wurtzite gallium mononitride [P6₃mc], As(N) center, N↑ − N↓ equivalent to 1 μB at q = +1 and 0 μB at q = 0 | DD-r²SCAN (remark: such values missed their lab check) | vertical emission energy for radiative capture of an electron by the defect in charge state +1: 2.59 eV | vertical electron photoionization energy of the defect in charge state 0: 3.49 eV | photon energy of vertical emission on hole capture at charge 0, if radiative: 0.20 eV | vertical photoionization energy for hole emission from charge state +1: 1.10 eV
alpha-aluminum(III) oxide [R-3c], Cᵢ center, spin magnetic moments of 1 and 0 μB in charge states +1 and 0, respectively, metastable in charge state 0 | HISS (remark: one charge is never the lowest (negative U); such values missed their lab check) | vertical emission energy for radiative capture of an electron by the defect in charge state +1: 1.30 eV | vertical electron photoionization energy of the defect in charge state 0: 6.93 eV | photon energy of vertical emission on hole capture at charge 0, if radiative: 2.51 eV | vertical photoionization energy for hole emission from charge state +1: 8.14 eV
β-Ga2O3 [C2/m], Tc on Ga's site, on the Ga site with 6 O neighbours at a mean 2.00 Å, net spin 3 μB at charge +1 and 2 μB at charge 0 | r²SCAN (remark: the host also self-traps holes; such energies were too low in their lab check) | photon energy of vertical emission on hole capture at charge 0, if radiative: 2.10 eV
monoclinic HfO2 [P21/c], Tc on Hf's site, net spin 3 μB at charge 0 and 2 μB at charge -1 | r²SCAN (remark: such energies were too low in their lab check) | vertical emission energy for radiative capture of an electron by the defect in charge state 0: 0.49 eV | vertical electron photoionization energy of the defect in charge state -1: 2.04 eV
diamond cubic elemental silicon [Fd-3m], Mnᵢ center, N↑ − N↓ equivalent to 5 μB at q = +2 and 4 μB at q = +1 | HSE (remark: such energies were too low in their lab check) | vertical emission energy for radiative capture of an electron by the defect in charge state +2: 0.67 eV | vertical electron photoionization energy of the defect in charge state +1: 0.83 eV | photon energy of vertical emission on hole capture at charge +1, if radiative: 0.31 eV | vertical photoionization energy for hole emission from charge state +2: 0.47 eV
4H-carborundum, Agᵢ center, spin magnetic moments of 1 and 0 μB in charge states 0 and -1, respectively, metastable in charge state 0 | DD-r²SCAN (remark: one charge is never the lowest (negative U); such values missed their lab check) | vertical emission energy for radiative capture of an electron by the defect in charge state 0: 0.80 eV | vertical electron photoionization energy of the defect in charge state -1: 1.69 eV | photon energy of vertical emission on hole capture at charge -1, if radiative: 1.81 eV | vertical photoionization energy for hole emission from charge state 0: 2.71 eV
monoclinic ZrO2 [P21/c], S on O's site, on the O site with 3 Zr neighbours at a mean 2.09 Å, net spin 1 μB at charge +5 and 0 μB at charge +4, in a metastable form at charge +4 | r²SCAN (remark: it has rearranged away from the named sites; one charge is never the lowest (negative U); an unsure charge correction; one charge would lose its carrier to a band; such energies were too low in their lab check) | vertical emission energy for radiative capture of an electron by the defect in charge state +5: 3.14 eV
indium gallium zinc oxide (InGaZnO₄) [P2/m], Co(Ga) center, ordered cations, spin moment of 3 μB in the +1 charge state and 4 μB in the 0 charge state | DD-r²SCAN (remark: the spin is unsure; such values missed their lab check) | vertical emission energy for radiative capture of an electron by the defect in charge state +1: 2.44 eV | vertical photoionization energy for hole emission from charge state +1: 1.64 eV
β-Si3N4 [P63/m], As on N's site, on the N site with 3 Si neighbours at a mean 1.73 Å, net spin 1 μB at charge +1 and 0 μB at charge 0, in a metastable form at charge 0 | HISS (remark: one charge is never the lowest (negative U); such values missed their lab check) | vertical emission energy for radiative capture of an electron by the defect in charge state +1: 2.95 eV | vertical electron photoionization energy of the defect in charge state 0: 4.58 eV | photon energy of vertical emission on hole capture at charge 0, if radiative: 2.05 eV | vertical photoionization energy for hole emission from charge state +1: 3.68 eV
zinc-blende Si₀.₅Ge₀.₅, Mn(Si) center, ordered alloy, total magnetic moment 3 μB for q = 0 and 4 μB for q = -1 | HSE (remark: may be a broken-symmetry spin state; such energies were too low in their lab check) | vertical emission energy for radiative capture of an electron by the defect in charge state 0: 0.63 eV | vertical electron photoionization energy of the defect in charge state -1: 0.78 eV | photon energy of vertical emission on hole capture at charge -1, if radiative: 0.31 eV | vertical photoionization energy for hole emission from charge state 0: 0.46 eV
quartz (silicon(IV) oxide) [P3₂21], N(O) center, N↑ − N↓ equivalent to 1 μB at q = 0 and 0 μB at q = -1 | HISS (remark: such values missed their lab check) | vertical emission energy for radiative capture of an electron by the defect in charge state 0: 3.03 eV | vertical electron photoionization energy of the defect in charge state -1: 5.81 eV | photon energy of vertical emission on hole capture at charge -1, if radiative: 3.16 eV | vertical photoionization energy for hole emission from charge state 0: 5.95 eV
diamond-cubic germanium [Fd-3m], Cr(Ge) center, N↑ − N↓ equivalent to 2 μB at q = 0 and 3 μB at q = -1 | r²SCAN (remark: may be a broken-symmetry spin state; such energies were too low in their lab check) | vertical emission energy for radiative capture of an electron by the defect in charge state 0: 0.12 eV | vertical electron photoionization energy of the defect in charge state -1: 0.24 eV | photon energy of vertical emission on hole capture at charge -1, if radiative: 0.21 eV | vertical photoionization energy for hole emission from charge state 0: 0.32 eV